Calculated properties

At the HSE level, silver on the zinc site (AgZn) in B4 zinc oxide (in its lowest form at each charge) (remark: not checked against measurements) shows a lowest principal value of the elastic dipole (positive if it expands the crystal) (charge +1, Fermi level at the valence band top) of 4.8 eV, a middle principal value of the elastic dipole (positive if it expands the crystal) (charge +1, Fermi level at the valence band top) of 6.5 eV and a highest principal value of the elastic dipole (positive if it expands the crystal) (charge +1, Fermi level at the valence band top) of 11.1 eV. At the optB86b-vdW on r2SCAN geometries level, vacancy-mediated scandium diffusion in tantalum (space group Im-3m) (on Ta's site, paired with a vacancy of Ta) (remark: the same calculation in r2SCAN missed its lab check on differences between solutes) shows an activation energy of diffusion with equilibrium vacancies of 3.46 eV and an activation energy of diffusion at a fixed vacancy concentration of 0.27 eV. According to HSE, Sn on Al's site in luzonite Ga3AlAs4 (space group P-43m) (an ordered alloy, with the pure elements as reservoirs) (remark: not checked against measurements) has a formation energy with Fermi level in mid gap of 1.35 eV, a most stable charge with Fermi level in mid gap of 1 e and a formation energy with Fermi level at valence band top (charge +1) of 0.51 eV. According to GGA-PBEsol, the band of the Si-O stretch of O bonded to Hf and Si (one mode per cell) at the reacting site after the step O-H* + Hf(NMe2)4 → O-Hf(NMe2)3* + HNMe2 on β-Si3N4(0001) (OH: 6.0 nm⁻², NH: 6.0 nm⁻²) (1.5 nm² cell) (remark: not checked against measurements; the product may have lower forms; rough, from few k-points) has an infrared intensity (per cell, summed over both in-plane directions) of 73 km/mol.